We ran r2SCAN meta-GGA on Pt5TlP (P4/mmm) and found that its unit-cell parameter a is 3.970 angstrom and its length of lattice vector c is 7.158 angstrom.
When an O vacancy holding one H in amorphous In-Zn oxide (In:Zn = 1:1) (EF at the CBM, chemical potentials referenced to ½O2 and ½H2) is calculated with HISS (remark: a learned potential made the glass; not checked against measurements; some of its traps are shallow in r2SCAN, and may ionise in a larger cell), the std. dev. of formation energy over sites, q = -1 is 0.82 eV.
When a manganese atom occupying an indium lattice site (Mn_In) in cubic In2O3 (charge +1, spin 3/2, on the In site with 6 O at a mean 2.18 Å, about S6 symmetry, nucleus: O with 4 In at 2.12 to 2.24 Å, 4.06 Å from the atom with the most spin, mean of 6 alike) is calculated with r2SCAN on HSE06 geometries (remark: in a test radical the isotropic part was over 25% off the all-electron value), the isotropic ¹⁷O HFCC is -1.27 MHz and the b(¹⁷O) in A∥ = a + 2b is -0.31 MHz.
When Rh(acac)3 adsorbed on Rh(111) precovered with 1.3 acac per nm² (1.57 nm² cell, acac: acetylacetonate) is calculated with rev-vdW-DF2, the Bader net charge Q_ads is -0.78 e, the change in work function due to adsorption is -0.97 eV and the largest harmonic frequency of the adsorbed species is 3110 1/cm.
When an arsenic atom occupying an oxygen lattice site (As_O) in corundum-type Ga2O3 (defect charge -1, conc. 1E20 cm-3, w/o free-carrier scattering, directional avg.) is calculated with HSE06 (partly with r2SCAN force constants) + T-matrix and Boltzmann transport (remark: the same calculation in r2SCAN missed its lab check on dopants that give free carriers), the κ_lat at 300 K with the defects modeled as pure mass disorder is 14.3 W/mK.
We ran GGA-PBEsol on Ti at a (11-24)[1-100] STGB in hcp Ru (solute coverage of 1.55 nm⁻²) (remark: the same calculation in r2SCAN missed its lab check) and found that its segregation energy at the most stable site, relative to the most stable site in bulk Ru (negative = bound) is -0.42 eV.
When an O atom (bonded to 2 In and 2 Zn; 2.92 Å from the defect) at interstitial H (charge -1; as H on metal; nearest metals Zn at 1.6 Å, In at 1.9 Å, Zn at 2.7 Å, Zn at 2.8 Å and Zn at 2.8 Å) in In-Zn-O in the amorphous phase (In:Zn at. ratio 1:2) is calculated with r2SCAN meta-GGA (remark: such values missed their lab check; a learned potential made the glass; the structure isn't a minimum in HSE06; usually not the lowest form at this charge), the ¹⁷O quadrupole coupling constant (C_Q) is 1.76 MHz and the electric field gradient asymmetry parameter is 0.50.
We ran LAK on La2Ru3Ge5 (Ibam) (r2SCAN structure, axes c < a < b) and found that its average Fermi velocity is 3.69 ×10⁵ m/s.
When Zn on Al's site next to a vacancy of Al in α-Al2O3 (R-3c) (in the lowest form on its migration path) is calculated with HSE06 hybrid DFT (remark: the pair may not be bound; a rival form or path lies close; not checked against measurements), the relaxation volume ΔV_rel of the -4 charge state, Fermi energy at the valence band edge is 13.7 Å3 and the relaxation volume in charge state -4 with the Fermi level at the conduction band minimum is -19.1 Å3.
We ran transition-state theory on r2SCAN+rVV10 on the reaction [C5H7O2]* + Ru(tmm)(CO)3 → [C5H7O2]Ru(tmm)(CO)2* + CO (Ru(tmm)(CO)3 = tricarbonyl(trimethylenemethane)ruthenium) at a full inhibitor layer of acetylacetone (enol) (bound by Hacac → C5H7O2* + ½ H2; 3.4 per nm²), less one molecule per cell, on pristine TiN(100) (at a gas pressure of 10 Pa, in a 1.78 nm² simulation cell) (remark: not checked against measurements; a structure isn't fully relaxed; from a constrained structure, not a true saddle; its electronic state is in doubt; with estimated vibrations) and found that its Arrhenius activation energy at 250 °C, relative to the adsorbed state is 2.25 eV, its log10(A / s⁻¹) for the reaction from the adsorbed state at 250 °C is 11.0 and its common logarithm of the forward reaction rate coefficient (per second, from the adsorbed state) at 250 °C is -10.7.
When a polar o-phase (Pca21) ZrO2 (001) film with 12 layers of metal ions and vacuum on both sides (polarized along c, with OH⁻ and H⁺ bound to the positive and negative surfaces respectively, each at a coverage of 1 per 27 Å²) is calculated with r2SCAN on r2SCAN+rVV10 geometries (remark: not checked against measurements), the surface energy σ (mean of both faces, relative to the crystal and free H2O at 0 K) is 1.2 J/m^2, the relative energy (references: bulk monoclinic P21/c and free H2O, 0 K) is 221.8 meV per cation and the relative energy of the parent bulk polymorph, referenced to bulk monoclinic P21/c is 50.0 meV per cation.
We ran ωB97M-V//r2SCAN+rVV10 with a CCSD(T) cluster correction on the etch step (*Ge)(*Si)(*SiH)SiF + HF(g) → (*Ge)(*SiH)SiF2 + *SiH (HF breaking the Si-Si back bond; Ge in place of one of the site's Si neighbours) on Si(100)-(2×1) slab fully H-capped at the dimers, one H per dimer atom (lateral cell area of 1.18 nm²) (remark: r2SCAN+rVV10 missed its lab check on barriers) and found that its barrier height measured from the adsorbed state is 1.90 eV, its ETS − E_separated reactants is 1.56 eV and its reverse barrier is 2.37 eV.
When a C atom (bonded to H, N and C, and to 2 Mo of the surface) of intact adsorbed pyridine on clean Mo(110) (θ = 0.89 nm⁻²) is calculated with r2SCAN ΔSCF on r2SCAN+rVV10 geometries (remark: its lab check passed, but had no case like this), the carbon 1s electron binding energy below the Fermi level after calibration against a single experimental peak is 285.12 eV.
We ran ωB97M-V/SMD//B3LYP-D4 on the aqueous cleavage of the Si-N bond of Si(CH2SiH3)(OH)2-NHSiH3 (a cluster model of SiCN) by acid hydrolysis with H3O⁺ (3 further explicit waters, etchant at 1 mol/L, associative path) (remark: this method missed its lab check; ωB97M-V's Si-N barriers are far below those from measured etch rates) and found that its gas-phase electronic term ΔE‡_gas of the Gibbs energy of activation at 25 °C is -92.3 kJ mol⁻¹, its continuum solvation contribution to the Gibbs energy of activation at 25 °C is 61.7 kJ mol⁻¹, its ZPE contribution to ΔG‡ at 25 °C is 13.3 kJ mol⁻¹, its thermal enthalpy part of the Gibbs energy barrier at 25 °C is -6.7 kJ mol⁻¹ and its −TΔS contribution to ΔG‡ at 25 °C is 68.9 kJ mol⁻¹.
We ran transition-state theory on HSE06-D3(BJ)//r2SCAN+rVV10 on diethylzinc adsorbed on a full inhibitor layer of (dimethylamino)trimethylsilane (bound by SiMe3(NMe2) + H* → SiC3H9* + C2H7N; 2.8 per nm²) on amorphous SiO2 with 4.1 OH per nm² (1.45 nm² cell, gas at 10 Pa) (remark: not checked against measurements; one patch of a glass that a learned potential made; the slab has a lower form; with estimated vibrations) and found that its log10 of the equilibrium fractional coverage by the intact molecule at 250 °C, ignoring reactions is -8.1.
When a single water molecule incorporated molecularly or as two hydroxyl groups in amorphous indium gallium zinc oxide (In:Ga:Zn = 1:1:4) (at a site beside a void where it rests at charge 0 as two hydroxyls, with O bonded to Ga at 1.88 Å, Zn at 2.04 Å, Zn at 2.30 Å, and O bonded to Zn at 1.93 Å, Zn at 1.99 Å) is calculated with HISS (remark: a learned potential made the glass; not checked against measurements, and a related check on crystals missed; one site in one model), the energy of two hydroxyls relative to the intact molecule is -0.15 eV.
We ran DD-RSH-CAM on a carbon atom occupying a tellurium lattice site (C_Te) in alpha-Bi2Te3 (site 6c, coordination 3 Bi + 2 Te, d_mean = 3.36 Å) (remark: this charge state isn't settled) and found that its nearest-neighbor C-Bi distance (charge state -2) is 2.26 angstrom and its off-center distance of the C dopant, charge state -2 is 0.70 angstrom.
When a suspended 0.49 nm diameter [111]-oriented nanowire of Nb (Im-3m) (3 atoms per period) is calculated with PBEsol on rescaled r2SCAN geometries (remark: not checked against measurements), the energy per atom relative to the bulk crystal at 0 K is 2.470 eV atom⁻¹ and the energy relative to bulk, normalised to the nominal surface area (T = 0 K) is 2.72 J/m^2.
When an isolated slab with 5 metal-atom layers built from bulk P42/nmc HfO2 in the (101) orientation (Miller indices based on a 3.6 × 3.6 × 5.2 Å unit cell, each surface carrying 4 extra O in peroxide form per 45 Å² cell) is calculated with LDA on r2SCAN+rVV10 geometries (remark: not checked against measurements; the film left that phase as it relaxed, and what it became depends on the search), the surface excess energy per unit area relative to the parent crystal and gaseous O2 at 0 K, averaged over both sides is 1.604 J/m^2, the relative energy (references: bulk monoclinic P21/c and free O2, 0 K) is 562.1 meV per cation, the chemisorption energy per O from O2 as a peroxo species on the bare film (negative when favoured) is 0.088 eV and the magnitude of the vacuum-level step across the film is 0.13 eV.
We ran PBE0-D3(BJ)//ωB97X-D3(BJ) on the formation of the ZrCl2⁺/OH⁻ ion pair in electron collisions with free ZrCl2(OH) molecules (remark: not checked against measurements) and found that its thermochemical threshold at 0 K is 11.19 eV.
We ran r2SCAN+rVV10 with HSE06 band edges on a palladium interstitial defect (Pd_i) in 2H-WS2 (P63/mmc) (at the chemical-potential limit giving the lowest formation energy, Δμ(Pd) = -0.04 eV (elemental reference)) (remark: a lower state may be missing; the defect may not keep this charge in a larger cell; not checked against measurements) and found that its defect formation energy at the valence band maximum (q = +2) is 1.94 eV and its defect formation energy at the valence band maximum (q = +1) is 1.65 eV.
We ran PBE0-D3(BJ)//ωB97X-D3(BJ) on the gas-phase dissociative ionization e⁻ + PbCl2 → PbCl + Cl⁺ + 2 e⁻ (remark: not checked against measurements) and found that its thermochemical threshold at 0 K is 16.37 eV.
We ran HSE06 hybrid DFT on a copper atom occupying a titanium lattice site (Cu_Ti) in anatase TiO2 (charge +1, spin 2, about Cs symmetry, nucleus: Cu with 6 O at 1.94 to 2.04 Å, part of the defect and with the most spin) (remark: transition-metal guests' couplings missed their lab check; a lower, rearranged state exists; the orbital term is left out, and may be large) and found that its ⁶³Cu anisotropic HFCC T with A∥ = A_iso + 2T is 4.48 MHz.
We ran HSEsol on the vacancy–hafnium complex (V_Ga–Hf_In) in ZnGaInO4 (P2/m) (cation-ordered structure, lowest-energy configuration for each charge state) (remark: the supercell may bias an open shell's anisotropy; not checked against measurements) and found that its lowest eigenvalue of the elastic dipole tensor in charge state -1, with the Fermi level at the VBM (positive for lattice expansion) is -2.1 eV, its intermediate principal value of the force dipole tensor (elastic dipole, positive for dilation of the crystal) in the -1 charge state, EF at the valence band top is 3.8 eV and its elastic dipole tensor, max. principal value (q = -1, EF at VBM, > 0 for expansion) is 8.2 eV.